Q: What does GGA-PBE give for YScAlN3 (space group P3m1) (remark: doubtful: it includes the strain energy of another functional's geometry)?
A: The formation enthalpy is -1.44 eV atom⁻¹.